- Na2LiFeH6 in P-3m1, spins up-up-down: MS-PBEl net magnetic moment μ 0.03 μ_B/atom